When the initial uptake of W(CO)6 with no inhibitor on bare W(110) surface relative to amorphous SiO₂ with 4.1 OH nm⁻² (partial pressure of the precursor: 10 Pa) is calculated with transition-state theory on rev-vdW-DF2//r2SCAN+rVV10 (no better than guessing on published processes) (remark: this method missed its lab check on sticking probabilities; first steps on ideal surfaces, not a film's selectivity; one patch of a glass that a learned potential made; the slab has a lower form; this approach missed its lab check on selectivity; uptake on W(110) may be too high), the log10 of the uptake rate ratio of W(110) to SiO₂ at 150 °C is 14.0, the log10 of the uptake rate ratio of W(110) to SiO₂ at 250 °C is 12.2 and the log10 of the uptake rate ratio of W(110) to SiO₂ at 350 °C is 10.9.